Simulation summary

Calculations on ilmenite-type CoTiO3 with Meep, on r²SCAN with the gap of HSE06 yield a contrast of the mask's dense lines of 99.9 % and a mask's difference in best focus between two pitches of 15.2 nm.
With HSE06 with spin-orbit coupling, on the junction's k-mesh, we obtain for NaInGeSe4 (space group I-4, No. 82) a calculated band gap of the junction's crystal, with spin-orbit coupling of 2.59 eV.
Calculations on Mn3Si2Se6 (space group P-31c, No. 163) with r²SCAN+DMFT at 600 K with no U on the anions yield a photon energy at which an insulator's absorption reaches 5 per μm by DMFT of 2.6 eV, a solar absorptance of an insulator's 200 nm film by DMFT of 18 %, an absorption coefficient at 633 nm by DMFT of 0.0 per μm, a reflectance at 633 nm by DMFT of 22 % and a gap of the paramagnet in DMFT's optics of 2.1 eV.
Calculations on MgGa2SnAs4 (space group I-42m, No. 121) (gap: HSE06, wavelength: 589, thickness: 500) with r²SCAN with independent particles and HSE06's gap yield a spread of the onset of absorption between polarisations of 0.04 eV, an absorption coefficient at 589 nm of 5.88 per μm, a limiting solar efficiency of a film 500 nm thick of 30.2 % and an electronic permittivity by independent particles of 10.26.
Calculations on La3HfPd12 (space group Im-3m) with r2SCAN meta-GGA yield a net moment of 0.00 μB/atom.
Calculations on GaAl2N3 (space group Cmc21, No. 36) with r2SCAN meta-GGA yield a net moment of 0.00 μB/atom.
With rev-vdW-DF2, we obtain for ZnPdF6 (space group R-3, No. 148) a net moment of 0.00 μB/atom.
With r2SCAN meta-GGA, we obtain for LaMg4Ag2 (space group I4/mmm, No. 139) a density of 4.84 g/cm³, an energy above competing phases of 115 meV/atom, a cohesive energy of 2.46 eV/atom and a states at Fermi level of 0.39 per eV per atom.
With r2SCAN meta-GGA, we obtain for CsHoZnTe3 (space group Cmcm, No. 63) (remark: 4f moments left out) a net moment of 0.00 μB/atom.
Calculations on Hf2CS MAX phase with linear response in r²SCAN yield an electron-phonon coupling λ of 0.16.
Calculations on BiScO4 (space group P2/c, No. 13) with r²SCAN+rVV10 yield a net moment of 0.00 μB/atom.
With r2SCAN meta-GGA, we obtain for In8Te (space group I4/mmm, No. 139) a width of the hyperbolic range of photon energy of 0.00 eV, a chroma C* of 3, a lightness L* of 93.1, a redness a* of 1, a yellowness b* of 2 and a least plasma energy over polarisations of 6.02 eV.
Calculations on TaW3 (space group Immm, No. 71) with r²SCAN+rVV10 yield a width of the hyperbolic range of photon energy of 0.00 eV, a chroma C* of 4, a lightness L* of 79, a redness a* of 2, a yellowness b* of 3 and a least plasma energy over polarisations of 6.47 eV.
Calculations on delafossite CuTaN2 (space group R-3m) with r2SCAN meta-GGA (remark: without LO-TO splitting) yield a top optical phonon of 794 cm-1.
Calculations on FeNi6Ge (space group Fm-3m, No. 225) with r2SCAN meta-GGA yield a volume of 11.0 Å³/atom.
Calculations on In3Sb5O12 (space group I-43m, No. 217) with r2SCAN meta-GGA yield a shear modulus of 36 GPa and a Young's modulus of 94 GPa.
With r²SCAN, intrinsic part, bands filled at 300 K, we obtain for Ca5Au3 (space group I4/mcm) a spin Hall conductivity in r2SCAN with the spin along its own flow of 223 ħ/e S/cm and a spin Hall conductivity in r2SCAN of -135 ħ/e S/cm.
With DFT (PBEsol), we obtain for B2 NiAl (space group Pm-3m) (wavelength: 555, thickness: 200) a yellowness b* of -14, a chroma C* of 15, a share of sunlight that a flat surface absorbs of 38 %, a transmittance of daylight through a film 200 nm thick of 0.00 %, a width of the hyperbolic range of photon energy of 0.00 eV and a contrast of the reflectance between polarisations at 555 nm of 0 points.
With r²SCAN+U, we obtain for CuCo2SiO5 (space group C2/m, No. 12) a net moment of 0.00 μB/atom.
Calculations on alpha-Ga4GeO8 with Boltzmann equation in r²SCAN yield a share of the lattice thermal conductivity that is tunnelling between modes in r2SCAN at 300 K of 2.36 %, a ratio of the best direction's lattice thermal conductivity to the worst's at 300 K by the Boltzmann equation in r2SCAN of 2.42, a lattice thermal conductivity in its worst direction at 300 K by the Boltzmann equation in r2SCAN of 9.29 W/(m K), a mean width of the phonons, as a share of their frequency, in r2SCAN at 300 K of 1.4 % and a mean lattice thermal conductivity at 300 K by the Boltzmann equation in r2SCAN of 15.00 W/(m K).
Calculations on NaAlSe2 (space group I4/mcm, No. 140) with r2SCAN meta-GGA yield a density of 3.73 g/cm³, an energy above competing phases of 24 meV/atom and a cohesive energy of 3.64 eV/atom.
Calculations on orthorhombic NaTaO3 (space group Pnma) with HSE06 hybrid DFT yield a calculated least direct gap of 4.21 eV and a calculated band gap with spin-orbit coupling of 4.11 eV. Measurements on it find a band gap of 3.96 eV (perovskite) and a band gap of 4.0 eV (perovskite, approximate).
Calculations on TlSn2Se3 (space group P-3m1, No. 164) with r²SCAN+rVV10 yield a plasma frequency along a of 3.52 eV, a plasma frequency along b of 3.52 eV, a plasma frequency along c of 3.92 eV and a highest plasma frequency of any direction of 3.92 eV.
Calculations on K2Mg2Si2O7 (space group P-31m, No. 162) with r2SCAN meta-GGA yield an electronic permittivity of 2.79, a lowest optical vibration at Γ of 135 cm⁻¹ and a highest vibration at Γ, with the longitudinal shift of 1017 cm⁻¹.